Crystal & Case & Functional & Remark & Result \\
\hline
*IrF6 → *IrF5 + *F over Ir(211) & - & harmonic transition-state theory on r2SCAN+rVV10//rev-vdW-DF2 & the same calculation in rev-vdW-DF2 missed its lab check on barriers & log10 of the forward rate constant in s⁻¹ (200 °C) 12.8; log10 of the forward rate constant in s⁻¹ (300 °C) 12.7; log10 of the forward rate constant in s⁻¹ (400 °C) 12.7; log10 of the backward rate constant in s⁻¹ (300 °C, per site at unit coverages) -3.6; log10 of the reaction probability per collision from the gas (300 °C) 0.0 \\
*HCHO → *HCO + *H over Ru(10-11) & - & harmonic transition-state theory on RPBE//rev-vdW-DF2 & - & log10 of the forward rate constant in s⁻¹ (200 °C) 12.5; log10 of the forward rate constant in s⁻¹ (300 °C) 12.6; log10 of the forward rate constant in s⁻¹ (400 °C) 12.7; log10 of the backward rate constant in s⁻¹ (300 °C, per site at unit coverages) 7.6; log10 of the reaction probability per collision from the gas (300 °C) 0.0 \\
the reaction SiBrI2* → SiI2* + Br* on Si-terminated tetragonal WSi2(112) & - & harmonic transition-state theory on rev-vdW-DF2 & this method missed its lab check on barriers; the saddle has no imaginary mode on a rigid slab & log10 of the forward rate constant in s⁻¹ (200 °C) 11.5; log10 of the forward rate constant in s⁻¹ (300 °C) 11.6; log10 of the forward rate constant in s⁻¹ (400 °C) 11.7 \\
the reaction Mo(CH3)Cp2Cl* → MoCp2Cl* + CH3* on Mo(110) & - & harmonic transition-state theory on r2SCAN+rVV10//rev-vdW-DF2 & the same calculation in rev-vdW-DF2 missed its lab check on barriers; the barrier may be far too high, as the path may not begin at the reactant's lowest pose; no saddle was found on the path & log10 of the forward rate constant in s⁻¹ (200 °C) 6.7; log10 of the forward rate constant in s⁻¹ (300 °C) 7.7; log10 of the forward rate constant in s⁻¹ (400 °C) 8.5; log10 of the backward rate constant in s⁻¹ (300 °C, per site at unit coverages) 5.1 \\
*CCHCHCHC → *CCHCHCC + *H over Cu(111) & - & harmonic transition-state theory on optB88-vdW//rev-vdW-DF2 & the same calculation in rev-vdW-DF2 missed its lab check on barriers; a much lower path may exist & log10 of the forward rate constant in s⁻¹ (200 °C) -4.3; log10 of the forward rate constant in s⁻¹ (300 °C) -1.1; log10 of the forward rate constant in s⁻¹ (400 °C) 1.1; log10 of the backward rate constant in s⁻¹ (300 °C, per site at unit coverages) 3.0 \\
ring-opening step C6(ring, ad) → C6(chain, ad) at the Rh(111) surface & chain-C6: a chain of bare carbon atoms, ring-C6: a ring of bare carbon atoms & harmonic transition-state theory on optB88-vdW//rev-vdW-DF2 & the same calculation in rev-vdW-DF2 missed its lab check on barriers & log10 of the forward rate constant in s⁻¹ (200 °C) 2.0; log10 of the forward rate constant in s⁻¹ (300 °C) 4.1; log10 of the forward rate constant in s⁻¹ (400 °C) 5.6; log10 of the backward rate constant in s⁻¹ (300 °C) -1.9 \\
reaction cyclo[CH2CH2CH2CH2CH2CH]* → cyclo[CH2CH2CH2CH2CHCH]* + H* on Al-terminated RuAl(100) & - & harmonic transition-state theory on rev-vdW-DF2 & this method missed its lab check on barriers & log10 of the forward rate constant in s⁻¹ (200 °C) 2.0; log10 of the forward rate constant in s⁻¹ (300 °C) 4.0; log10 of the forward rate constant in s⁻¹ (400 °C) 5.4; log10 of the backward rate constant in s⁻¹ (300 °C, per site at unit coverages) 7.6 \\
the reaction Hf(NH3)* → Hf* + NH3* on Hf/N-terminated HfN(100) & - & harmonic transition-state theory on rev-vdW-DF2 & this method missed its lab check on barriers; the program warned about an electronic state & log10 of the forward rate constant in s⁻¹ (200 °C) 6.3; log10 of the forward rate constant in s⁻¹ (300 °C) 7.3; log10 of the forward rate constant in s⁻¹ (400 °C) 8.0; log10 of the backward rate constant in s⁻¹ (300 °C, per site at unit coverages) 8.0 \\
SiF2* → SiF* + F* on the Si-terminated CoSi2(111) surface & - & harmonic transition-state theory on rev-vdW-DF2 & this method missed its lab check on barriers & log10 of the forward rate constant in s⁻¹ (200 °C) 1.9; log10 of the forward rate constant in s⁻¹ (300 °C) 3.8; log10 of the forward rate constant in s⁻¹ (400 °C) 5.1; log10 of the backward rate constant in s⁻¹ (300 °C, per site at unit coverages) 6.4; log10 of the reaction probability per collision from the gas (300 °C) 0.0 \\
surface reaction SiH4(ad) → SiH3(ad) + H(ad) on the Si termination of C54-TiSi2(111) in the presence of 8.8 preadsorbed Br atoms per nm² & 1.36 nm² surface supercell & harmonic transition-state theory on optB88-vdW//rev-vdW-DF2 & the same calculation in rev-vdW-DF2 missed its lab check on clean surfaces' barriers; the surface itself rearranges; the layer rearranges into a lower form than its reference; the layer has a lower arrangement that the search missed; the barrier may be too high, as the path starts above the reactants' lowest state; counts from the reactant's rearranged layer; the top may be too high, as its layer is in a higher form than the reactant's; the search may have missed a lower arrangement of the layer; may include a further rebuilding of the surface; the layer is metastable & log10 of the forward rate constant in s⁻¹ (200 °C) -4.7; log10 of the forward rate constant in s⁻¹ (300 °C) -2.1; log10 of the forward rate constant in s⁻¹ (400 °C) -0.2 \\
SiBr2CH3(ads) → CH3(ads) + SiBr2(ads) on Si-terminated t-MoSi2(112) & - & harmonic transition-state theory on RPBE//rev-vdW-DF2 & - & log10 of the forward rate constant in s⁻¹ (200 °C) -6.8; log10 of the forward rate constant in s⁻¹ (300 °C) -3.4; log10 of the forward rate constant in s⁻¹ (400 °C) -1.0; log10 of the backward rate constant in s⁻¹ (300 °C, per site at unit coverages) -3.6 \\
decomposition of adsorbed Al(acac)(CH3CH(CH2)CH3)2 to adsorbed Al(acac)(CH3CH(CH2)CH3) and adsorbed CH3CH(CH2)CH3 on the Al/Ni-terminated (110) surface of NiAl & acac: acetylacetonate & harmonic transition-state theory on r2SCAN+rVV10//rev-vdW-DF2 & the same calculation in rev-vdW-DF2 missed its lab check on barriers & log10 of the forward rate constant in s⁻¹ (200 °C) 5.2; log10 of the forward rate constant in s⁻¹ (300 °C) 6.6; log10 of the forward rate constant in s⁻¹ (400 °C) 7.7; log10 of the backward rate constant in s⁻¹ (300 °C, per site at unit coverages) 2.0; log10 of the reaction probability per collision from the gas (300 °C) -2.1 \\